Simulation summary

Q: What does DFT-r2SCAN give for O12 Ta2 Y5 (C2/m, #12)?
A: The unscreened Drude plasma frequency ħω_p is 1.70 eV, the smallest principal Drude plasma energy ħω_p is 0.03 eV, the lowest plasmon energy ħω_pl is 1.40 eV, the threshold photon energy ħω_ib for interband absorption is 5.25 eV, the spectral width of the transmission window above the plasmon is 3.85 eV and the solar absorptivity of the opaque material is 82 %.

Task: estimate the DFT-r2SCAN result for Ni3 Ru1 Si4 (Pm, #6).
Answer: unscreened Drude plasma frequency ħω_p 3.57 eV, smallest principal Drude plasma energy ħω_p 2.16 eV, lowest plasmon energy ħω_pl 21.00 eV, solar absorptivity of the opaque material 51 %, daylight transmission at 10 nm thickness 24 % and energy width ΔE of the hyperbolic window 0.22 eV